{"compound": "manganese aluminum", "space_group": "#221", "system": "(110) plane strained biaxially by -1.6%", "method": "r²SCAN", "remark": "without LO-TO splitting", "highest optical phonon frequency at Γ [cm⁻¹]": 334}
{"compound": "LiHfRhSn", "space_group": "F-43m", "method": "PBEsol", "lowest zone-center optical phonon frequency (negative if imaginary) [cm⁻¹]": 155.5, "mean high-frequency relative permittivity": 17.12, "directionally averaged lattice thermal conductivity κL at 300 K [W/mK]": 17.62, "average lattice thermal conductivity of the isotopically pure crystal at 300 K [W/mK]": 18.91, "isotropically averaged refractive index n(λ → ∞)": 4.137, "Δn (ne − no)": 0.000}
{"compound": "Zn2ScNO2", "space_group": "Cmc21", "method": "HSE06", "calculated density [g/cm3]": 4.895, "average nearest-neighbor distance [angstrom]": 1.987, "cell parameter a [angstrom]": 10.25, "b lattice parameter [angstrom]": 5.753, "unit cell dimension c [angstrom]": 5.104, "mean distance d_avg of the 4 nearest atoms from the Sc site [angstrom]": 2.052}
{"compound": "Y6BiO12", "space_group": "R-3", "method": "vdW-DF3-opt1", "computed band gap [eV]": 0.00}
{"compound": "Ir3Sn2Pb", "space_group": "#155", "method": "r2SCAN+rVV10", "atomic volume [A^3/atom]": 19.7}
{"compound": "HfZrCo2Zn", "space_group": "#5", "method": "HSE06", "atomic volume [A^3/atom]": 15.4}
{"compound": "Al4PAs2Sb", "space_group": "#111", "system": "uniaxial strain ε = -1.2% along [110]", "method": "GFN1-xTB (tight binding)", "ΔE vs. the undeformed cell [meV atom⁻¹]": 0.593, "uniaxial normal stress (compression negative) [GPa]": -0.756}
{"compound": "Sr3Ca3Pt3Ag2Au", "space_group": "#5", "system": "(100) plane strained biaxially by +2.4%", "method": "PBEsol", "lowest zone-center optical phonon frequency (negative if imaginary) [cm⁻¹]": 48.52}